Calculated properties

C substituting for Si close to the interface between SiO2 and 4H-SiC(1-100), interface 1, depth 1.3 Å into a-SiO2, 4 oxygen neighbors by TASK (remark: one site in one model; one charge is only metastable; the same calculation in HSE06 missed its lab check) => transition level above valence band of 4H-SiC (+1/0) -0.50 eV